{"formula": "amorphous HfO2 surface bearing 6.7 OH groups per nm²", "case": "reaction C7H18NO3Si* + H* → C7H19NO3Si at a full inhibitor layer of (3-aminopropyl)triethoxysilane (bound by APTES + H* → SiC7H18NO2* + C2H6O; 1.7 per nm²), 1.19 nm² periodic slab model", "xc": "transition-state theory on ωB97M-V//r²SCAN+rVV10", "remark": "r2SCAN+rVV10 missed its lab check on layers' densities and losses; one patch of a glass that a learned potential made; the reference surface relaxed to a lower form", "Arrhenius activation energy of the forward reaction (250 °C) [eV]": 1.39, "log10 of the rate constant of the forward reaction in s⁻¹ (250 °C)": -0.1, "log10 of the reverse rate constant in s⁻¹ (250 °C)": 11.9, "Arrhenius activation energy of desorption of the gaseous product (250 °C) [eV]": 2.95, "log10 of the rate constant of desorption of the gaseous product in s⁻¹ (250 °C)": -6.0}
{"formula": "clean W(110) surface", "case": "reaction C7H18NSi* → CH2* + C6H16NSi* at a full inhibitor layer of (diethylamino)trimethylsilane (bound by SiMe3(NEt2) → SiC7H18N* + ½ H2; 2.0 per nm²), 1.48 nm² periodic slab model", "xc": "transition-state theory on rev-vdW-DF2//r²SCAN+rVV10", "remark": "r2SCAN+rVV10 missed its lab check on layers' densities and losses; with estimated vibrations", "Arrhenius activation energy of the forward reaction (250 °C) [eV]": 0.06, "log10 of the rate constant of the forward reaction in s⁻¹ (250 °C)": 12.1, "log10 of the forward rate per site in s⁻¹, ignoring the reverse reaction (250 °C)": 12.0}
{"formula": "bare TiN(100)", "case": "reaction SiC3H9* + Cl* → SiC2H6Cl* + CH3* at a full inhibitor layer of chlorotrimethylsilane (bound by SiMe3Cl → SiC3H9* + Cl*; 2.2 per nm²), 1.78 nm² cell", "xc": "transition-state theory on rev-vdW-DF2//r²SCAN+rVV10", "remark": "r2SCAN+rVV10 missed its lab check on layers' densities and losses; with estimated vibrations", "Arrhenius activation energy of the forward reaction (250 °C) [eV]": 0.95, "log10 of the rate constant of the forward reaction in s⁻¹ (250 °C)": 4.3, "log10 of the forward rate per site in s⁻¹, ignoring the reverse reaction (250 °C)": 4.3}
{"formula": "bare Ru(10-10)", "case": "reaction C5H14NSi* → CH2* + C4H12NSi* at a full inhibitor layer of (dimethylamino)trimethylsilane (bound by SiMe3(NMe2) → SiC5H14N* + ½ H2; 2.2 per nm²), 0.92 nm² cell", "xc": "transition-state theory on optB88-vdW//r²SCAN+rVV10", "remark": "r2SCAN+rVV10 missed its lab check on layers' densities and losses; its electronic state is in doubt; r2SCAN+rVV10's magnetism here may be an artefact; with estimated vibrations", "Arrhenius activation energy of the forward reaction (250 °C) [eV]": 0.27, "log10 of the rate constant of the forward reaction in s⁻¹ (250 °C)": 9.8, "log10 of the forward rate per site in s⁻¹, ignoring the reverse reaction (250 °C)": 9.8}
{"formula": "clean Mo(110) surface", "case": "reaction C2H5O* → C2H5* + O* at a full inhibitor layer of ethanol (bound by EtOH → C2H5O* + ½ H2; 5.9 per nm²), 1.54 nm² periodic slab model", "xc": "transition-state theory on optB88-vdW//r²SCAN+rVV10", "remark": "r2SCAN+rVV10 missed its lab check on layers' densities and losses; the reference surface relaxed to a lower form; the top and products are at different molecules of the layer; with estimated vibrations", "Arrhenius activation energy of the forward reaction (250 °C) [eV]": 0.76, "log10 of the rate constant of the forward reaction in s⁻¹ (250 °C)": 6.2, "log10 of the forward rate per site in s⁻¹, ignoring the reverse reaction (250 °C)": 6.2}
{"formula": "amorphous Al2O3 surface bearing 7.2 OH groups per nm²", "case": "reaction C7H18NO3Si* + H* → C7H19NO3Si at a full inhibitor layer of (3-aminopropyl)triethoxysilane (bound by APTES + H* → SiC7H18NO2* + C2H6O; 0.9 per nm²), 1.11 nm² periodic slab model", "xc": "transition-state theory on ωB97M-V//r²SCAN+rVV10", "remark": "r2SCAN+rVV10 missed its lab check on layers' densities and losses; one patch of a glass that a learned potential made; the slab has a lower form", "Arrhenius activation energy of the forward reaction (250 °C) [eV]": 0.79, "log10 of the rate constant of the forward reaction in s⁻¹ (250 °C)": 5.5, "log10 of the reverse rate constant in s⁻¹ (250 °C)": 10.9, "Arrhenius activation energy of desorption of the gaseous product (250 °C) [eV]": 1.94, "log10 of the rate constant of desorption of the gaseous product in s⁻¹ (250 °C)": 1.0}
{"formula": "clean Cu(111) surface", "case": "reaction C4H11O3Si* → C4H9* + H2O3Si* at a full inhibitor layer of butyltrihydroxysilane (bound by Si(nBu)(OH)3 → SiC4H11O3* + ½ H2; 5.4 per nm²), 1.48 nm² periodic slab model", "xc": "transition-state theory on r²SCAN+rVV10", "remark": "this method missed its lab check on layers' densities and losses; the reference surface relaxed to a lower form; with estimated vibrations", "Arrhenius activation energy of the forward reaction (250 °C) [eV]": 2.92, "log10 of the prefactor of the forward reaction in s⁻¹ (250 °C)": 13.7, "log10 of the rate constant of the forward reaction in s⁻¹ (250 °C)": -14.4, "log10 of the forward rate per site in s⁻¹, ignoring the reverse reaction (250 °C)": -14.4}